First-principles data

When LiNbO3-type ZnSnO₃ [R3c, No. 161] is calculated with r²SCAN (remark: without LO-TO splitting), the ω_max(Γ) is 699 1/cm.